Calculated properties

YSi2 in C2/c, on the lattice of NpSi2 by MS-B86bl => DOS near EF (about ±0.4 eV) 0.429 states/eV per atom
ZrSc2Sr3O9 in P-3m1 by TM => DOS near EF (about ±0.4 eV) 0.727 states/eV per atom
In3Ag8 in C2/m, +3.6% shear, axes [100] and [010] by r2SCAN => DOS near EF (about ±0.4 eV) 0.268 states/eV per atom, energy difference ΔE with respect to the unstrained lattice 3.849 meV atom⁻¹, shear component of the stress tensor 1.730 GPa
PdCoSrO6 in P312 by BEEF-vdW => DOS near EF (about ±0.4 eV) 0.599 states/eV per atom, spin polarisation near the Fermi level -64.69 %, max. atomic spin moment ms 1.169 μB
Ni3Ti-type Pt3Ti by r2SCAN => DOS near EF (about ±0.4 eV) 0.500 states/eV per atom
TaCo2N3 in C2/m by PBEsol => DOS near EF (about ±0.4 eV) 0.607 states/eV per atom, VRH shear modulus G 97.34 GPa, VRH Young's modulus 264.9 GPa, νH 0.361, speed of sound (longitudinal, polycrystalline) 6.431 km s⁻¹, S-wave velocity of the polycrystalline material 3.002 km s⁻¹
IrCo3Fe2Ti6 in I4mm, -1.5% (110) biaxial strain by PBEsol => DOS near EF (about ±0.4 eV) 0.905 states/eV per atom, spin polarisation near the Fermi level 19.04 %, max. atomic spin moment ms 1.004 μB, energy difference ΔE with respect to the unstrained lattice 4.379 meV atom⁻¹, direction-averaged in-plane stress σip (positive for tension) -3.470 GPa
Pb5Ge6C in P3m1, at the lattice parameters of Sn5Ge6C by r2SCAN => DOS near EF (about ±0.4 eV) 0.246 states/eV per atom
Mn3Si4 in I4/mmm, AFM, alternating (110) planes by MS-B86bl => DOS near EF (about ±0.4 eV) 0.607 states/eV per atom
TiWPd2Si2 in P21/m, on the lattice of TiWNi2Si2 by r2SCAN => DOS near EF (about ±0.4 eV) 0.504 states/eV per atom
Zr2Nb3CrN6 in P3m1, spins alternating (10-10) planes by HSE06 => DOS near EF (about ±0.4 eV) 0.297 states/eV per atom, max. atomic spin moment ms 2.409 μB
AgZn2S4 in Fd-3m by HSE06 => DOS near EF (about ±0.4 eV) 0.710 states/eV per atom
Au3Ge in Pmmn by AM05 => DOS near EF (about ±0.4 eV) 0.272 states/eV per atom
AlAuSc in P-62c, +0.8% (10-10) biaxial strain by r2SCAN => DOS near EF (about ±0.4 eV) 0.437 states/eV per atom, direction-averaged in-plane stress σip (positive for tension) 1.474 GPa
In6NSb5 in Pmmm by HSE06 => DOS near EF (about ±0.4 eV) 0.413 states/eV per atom
ordered CrTa0.5Nb0.5C2 in Imma, Imma configuration, 62% heteroatomic pairs by optPBE-vdW (remark: not the ground state) => DOS near EF (about ±0.4 eV) 0.571 states/eV per atom, spin polarisation near the Fermi level 39.80 %, max. atomic spin moment ms 2.104 μB